## interstitial O2 in amorphous In-Zn-O (In:Zn = 1:5), site beside a cavity, triplet O2 when q = 0, metal-bonded through only one O, O–Zn bond length 2.34 Å
DD-PBE0 results
remark: a learned potential made the glass; not checked against measurements, and a related check on crystals missed; one site in one model; includes a lasting rearrangement of the glass
effective correlation energy U_eff: 1.55 eV

## SiH3CH3 adsorbed on the Si-terminated HfSi(210) surface (b < c < a)
optB88-vdW//rev-vdW-DF2 results
remark: the same calculation in rev-vdW-DF2 missed its lab check on binding energies
Gibbs free energy change on adsorption (harmonic) at 200 °C and 10 Pa: 0.02 eV
Gibbs free energy change on adsorption (harmonic) at 300 °C and 10 Pa: 0.27 eV
Gibbs free energy change on adsorption (harmonic) at 400 °C and 10 Pa: 0.52 eV

## reaction Mo(N(CH3)2)3(NH)* → Mo(HN(CH3)2)(N(CH3)2)2N* on Mo/N-terminated β-Mo2N(001)
rev-vdW-DF2 results
length of the breaking N-H bond in the transition state: 1.20 angstrom
d(N–H) at the transition state for the incipient bond: 1.43 angstrom
rigid-slab imaginary frequency at the first-order saddle point, given as a positive number: 1157 cm-1
net Bader charge of the adsorbate at the transition state: -0.97 e
zero-point energy correction to the forward activation energy: -0.10 eV

## manganese impurity at the Σ5 (210)[001] symmetric tilt boundary in fcc iridium, substitutional (Ir replaced), solute loading 6.05 atoms per nm²
PBEsol + Landauer transport results
remark: the same calculation in r2SCAN missed its lab check on pure metals' clean boundaries; what a magnetic solute adds depends strongly on the functional; may not be converged
impurity-induced excess boundary resistance (resistance × area): 0.285 fΩ m²
RA product: 0.733 fΩ m²
mean reflection coefficient for electrons: 60.2 %
ballistic Landauer conductance per unit area: 0.8215 ×10¹⁵ S/m²

## H-containing amorphous SiOCN (11 at.% H, simulated as Si40O40N18C10H14), reaction Si-C + HF → Si-F + H-C of one molecule with one Si-C bond, one representative 1.86 Å bond forming angles of 109°, 110° and 112° at C, with 2 O, 1 N and 1 C substituents on the attacked Si and 2 H and 2 Si on the leaving C
PBE0-D3(BJ) on r2SCAN+rVV10 geometries results
remark: the same calculation in r2SCAN+rVV10 missed its lab check on reaction energies; the glass is a bond-switching model
overall reaction energy from the free gas molecule and guest-free glass to the product (negative if downhill): -0.51 eV

## Si2H6(ads) on F-precovered Mo(110) with an F areal density of 10.7 × 10^14 cm⁻², periodic surface cell of 1.12 square nanometres
rev-vdW-DF2 results
remark: the layer rearranges into a higher form than its reference, and a lower one may exist; an adsorbed state may be short-lived; it may split as it lands; the layer has a lower arrangement that the search missed
net Bader charge of the adsorbate: 0.07 e
adsorption-induced work function change: -0.45 eV
largest harmonic frequency of the adsorbed species: 2199 cm-1

## gaseous GeCl3(NMe2), name: trichloro(dimethylamino)germane
ωB97X-D3(BJ) results
ZPVE: 2.384 eV

## atomic Cl on N-precovered Rh(111) (6.0 N/nm²), periodic surface cell of 1.01 square nanometres
rev-vdW-DF2 results
remark: this method missed its lab check on clean surfaces; the layer has a lower arrangement that the search missed
ΔE_ads (negative for stable adsorption): -3.11 eV
ΔE_ads relative to the clean surface (positive = weaker adsorption): 0.50 eV

## bare (001) surface of C54-TiSi2, O atom (bonded to 2 Si and Ti of the surface) of reacted NO (split into N (on Si and Ti) and O (on Si and Ti)), surface coverage 0.64 nm⁻²
PBEsol ΔSCF on r2SCAN+rVV10 geometries results
remark: not checked against measurements; the thin slab distorts; the surface is metastable, as it has a lower form; other products may be lower
O 1s BE shift from O with 2 bonded H neighbors in H2O vapor (WF of the adsorbate-free surface added): -4.48 eV

## AlN, C_Al center, charge -2, spin 1/2, about Cs symmetry, nucleus: N with 1 C at 1.53 Å and 3 Al at 1.88 to 1.95 Å, 1.53 Å from the atom with the most spin, mean of 2 alike
r2SCAN on HSE06 geometries results
remark: this charge is never the stable one
quadrupolar coupling constant CQ for nitrogen-14: 2.87 MHz
spin density integrated over the atom's Voronoi cell: 0.059 electrons

## hydrogen-passivated Si(111) surface with one H per outermost Si atom, adsorbed product of the step Si-H* + Hf(NEtMe)4 → Si-Hf(NEtMe)3* + HNEtMe, surface coverage 0.87 nm⁻²
r2SCAN on r2SCAN+rVV10 geometries results
remark: the product may have lower forms
ΔE_vac (adsorbate-covered minus adsorbate-free surface): -1.04 eV

## the aqueous cleavage of the Si-O bond of Si(OSiH3)(CH3)2-OSiH3 (a cluster model of a low-k organosilicate) by water (helped by H3PO4), 3 further explicit waters, etchant at 1 mol/L, direct path with no adduct
ωB97M-V/SMD//B3LYP-D4 results
remark: this method missed its lab check
ΔGRC relative to isolated reactants (T = 25 °C): 27.4 kJ/mol
Gibbs energy of activation Δ‡G at 25 °C referenced to the separated reactants (Si–O bond making and breaking, 4 hydrogen transfers): 102.8 kJ/mol
ΔG(separated reactants → product complex) at 25 °C: 38.2 kJ/mol

## an O vacancy with added F near the interface of amorphous Al2O3 on amorphous InGaZn4O7, 1.9 Å into the amorphous Al2O3 from interface 1
HISS results
remark: one site in one model; a lower structure may be missing; not checked against measurements
passivation reaction energy at the midgap Fermi level of amorphous InGaZn4O7, chemical potential set by F2 molecules (negative if exothermic): -3.05 eV
ΔE_pass for HF → passivated defect + 1/2 H2, EF at midgap of a-InGaZn4O7 (negative = exothermic): -0.01 eV

## amorphous Ga-Zn oxide (Ga:Zn = 1:1), Ga atom (bonded to 4 O at 1.82 to 1.89 Å) (the highest in coupling of 3 such), defect-free, quenched sample 1
LAK on r2SCAN geometries results
remark: such values missed their lab check; a learned potential made the glass
⁷¹Ga NMR quadrupolar coupling parameter C_Q: 12.3 MHz

## breaking of the Ga-As bond in a cluster model of GaAs, Ga(OH)2(H2O)-AsH2, on reaction with H3PO4 in the aqueous phase, 1 further explicit water, etchant at 1 mol/L, a path on which the metal first binds the new group
ωB97M-V/C-PCM//B3LYP-D4 results
remark: this method missed its lab check; in ωB97M-V/SMD it lies below a neighboring minimum, so is no barrier from that side; includes the metal's uptake of water; the metal may hold too few waters
ΔG(TS3, Ga–As cleavage) vs. separated reactants at 25 °C: -12.9 kJ/mol

## bare Ru(0001) surface relative to amorphous HfO2 with 6.7 OH nm⁻², initial uptake of trichloro(cyclopentadienyl)hafnium after the inhibitor (dimethylamino)trimethylsilane (100 Pa; a full layer wherever it stays), at 10 Pa precursor
transition-state theory on optB88-vdW//r2SCAN+rVV10 (no better than guessing on published processes) results
remark: r2SCAN+rVV10 missed its lab check on sticking probabilities; first steps on ideal surfaces, not a film's selectivity; one patch of a glass that a learned potential made; the limits are for a further step that takes 1 s or no time; this approach missed its lab check on selectivity; uptake on HfO2 is rough; uptake on Ru(0001) is rough
lower bound on log10 of the ratio of uptake rates, Ru(0001) to HfO2, at 150 °C: -1.7
lower bound on log10 of the ratio of uptake rates, Ru(0001) to HfO2, at 250 °C: -1.7
upper limit of log10 of the uptake rate on Ru(0001) over that on HfO2 at 150 °C: 0.4
upper limit of log10 of the uptake rate on Ru(0001) over that on HfO2 at 250 °C: 0.3